Computed values

We ran r²SCAN+SOC on Ba3BiFe2O8 (space group P-3m1) and found that its Fe orbital moment for magnetization along the c axis is 0.015 Bohr magnetons and its orbital moment per Fe atom (M ∥ a) is 0.015 Bohr magnetons.